Computed values

| compound | space group | case | functional | remark | calculated minimum vertical band gap [eV] | experimental value |
|---|---|---|---|---|---|---|
| HfZr$_2$O$_6$ | C2, monoclinic | - | HSE06@PBE | - | 6.160 | - |
| CaTiO$_3$ | R3m, rhombohedral | - | WC | - | 3.080 | CaTiO3 (orthorhombic perovskite, Pnma): smallest direct gap 3.5 eV (Gamma-Gamma, approximate) |
| Sn$_2$GeSiO$_8$ | Pm, monoclinic | - | PBEsol | - | 1.477 | - |
| Ti2S3Se | P3m1 | on the lattice of Sn2S3Se | vdW-DF-cx | - | 0.174 | - |
| Hf2SnSiO8 | I-4m2 | +2% biaxial strain in the (100) plane | HSE06@PBE | - | 4.743 | - |
| Au$_2$ZnSiS$_4$ | I$\bar{4}$2m, tetragonal | at 6 GPa | r²SCAN | - | 1.008 | - |
| ordered Hf$_{0.25}$Ti$_{0.75}$O$_2$ | C222, orthorhombic | - | PBE0 | - | 4.540 | - |
| CsGeI$_3$ | R3m, rhombohedral | - | PBEsol+D3 | doubtful: this method may have relaxed the cell to another structure than the given one | 0.240 | band gap 1.63 eV |
| SrAl2B2O7 | R32 | on the lattice of BaAl2B2O7 | r2SCAN+rVV10 | - | 4.940 | - |
| defect chalcopyrite CdGa$_2$S$_4$ | - | -3% uniaxial strain along [100] | rev-vdW-DF2 | - | 2.030 | unstrained CdGa2S4 (thiogallate, I-4): smallest direct gap 3.25 eV (300 K, forbidden transition, optical) |
| PbSe | - | sheet | HSE06 | - | 1.707 | - |
| rock-salt PbTe | - | - | PBE0 | - | 1.701 | smallest direct gap 0.32 eV (rocksalt, 300 K) |